First-principles data

amorphous gallium zinc oxide (Ga:Zn = 2:1 in atomic ratio) with interstitial oxygen by DFT (r2SCAN) (remark: a learned potential made the glass; not checked against measurements, and a related check on crystals missed) => σ of ε(0/-2) over sites 0.19 eV, std. dev. among sites of the 0/-2 transition energy level w.r.t. the VBM 0.30 eV
Cl_O defect in amorphous InGaZnO₄ by HSE06 (relaxed in HSE06) (remark: a learned potential made the glass; not checked against measurements; some of its traps are shallow in r2SCAN, and may ionise in a larger cell) => σ of ε(+1/-1) over sites 0.47 eV
V_O in a-In-Y-O (In:Y = 5:1) by HISS (remark: a learned potential made the glass; not checked against measurements; some of its traps are shallow in r2SCAN, and may ionise in a larger cell; leaves out sites that trap nothing; at some sites another trap is over 1 eV lower) => σ of ε(+2/0) over sites 0.43 eV, SD of the (+2/0) CTL over sites, with any downhill hop taken in both charge states 0.59 eV, standard deviation across sites of the ε(+2/0) level, with the +2 and 0 states at the same site 0.54 eV
substitutional fluorine impurity (F_O) in amorphous In-Ga-Zn-O of composition In:Ga:Zn = 5:1:3 by hybrid DFT (HSE06) (remark: a learned potential made the glass; not checked against measurements; some sites trap no further electrons; some of its traps are shallow in r2SCAN, and may ionise in a larger cell) => σ of ε(+1/-1) over sites 0.26 eV
substitutional nitrogen impurity (N_O) in amorphous In-Ga-Zn-O of composition In:Ga:Zn = 2:3:1 by DFT (r2SCAN) (remark: a learned potential made the glass; not checked against measurements, and a related check on crystals missed; a single hole may be bound too weakly) => σ of ε(+1/0) over sites 0.53 eV, std. dev. among sites of the +1/0 transition energy level w.r.t. the VBM 0.47 eV
H_O in a-InLaO (In:La = 5:1) by DD-PBE0 (remark: a learned potential made the glass; not checked against measurements; some of its traps are shallow in r2SCAN, and may ionise in a larger cell) => σ of ε(+1/-1) over sites 0.37 eV, SD of the (+1/-1) CTL over sites, with any downhill hop taken in both charge states 0.25 eV
H_O in a-InSnO (In:Sn = 1:1) by hybrid DFT (HSE06) (remark: a learned potential made the glass; not checked against measurements; the RPA puts such levels lower in energy; some of its traps are shallow in r2SCAN, and may ionise in a larger cell; leaves out sites that trap nothing; at some sites another trap is over 1 eV lower) => σ of ε(+1/-1) over sites 0.47 eV, SD of the (+1/-1) CTL over sites, with any downhill hop taken in both charge states 0.41 eV
H_O in a-InTaO (In:Ta = 5:1) by DD-PBE0 (remark: a learned potential made the glass; not checked against measurements; single trapped electrons weren't searched, and may be lower in hybrids; at some sites another trap is over 1 eV lower) => σ of ε(+1/-1) over sites 0.16 eV, SD of the (+1/-1) CTL over sites, with any downhill hop taken in both charge states 0.27 eV
N_O in amorphous In-Zn oxide (In:Zn = 1:2) by HSE06 (relaxed in HSE06) (remark: a learned potential made the glass; not checked against measurements, and a related check on crystals missed) => σ of ε(+1/0) over sites 0.40 eV, std. dev. among sites of the +1/0 transition energy level w.r.t. the VBM 0.41 eV
N on O's site in amorphous In-Ga-Zn oxide (In:Ga:Zn = 1:1:4) by HSE06 (relaxed in HSE06) (remark: a learned potential made the glass; not checked against measurements, and a related check on crystals missed) => σ of ε(+1/-1) over sites 0.22 eV, σ of ε(+1/0) over sites 0.43 eV, std. dev. among sites of the +1/-1 transition energy level w.r.t. the VBM 0.20 eV, std. dev. among sites of the +1/0 transition energy level w.r.t. the VBM 0.41 eV
an O vacancy in amorphous In-Ga-Sn oxide (In:Ga:Sn = 4:1:1) by HISS (remark: a learned potential made the glass; not checked against measurements; leaves out sites that trap nothing; some of its traps are shallow in r2SCAN, and may ionise in a larger cell) => σ of ε(+2/0) over sites 0.50 eV, SD of the (+2/0) CTL over sites, with any downhill hop taken in both charge states 0.55 eV, standard deviation across sites of the ε(+2/0) level, with the +2 and 0 states at the same site 0.32 eV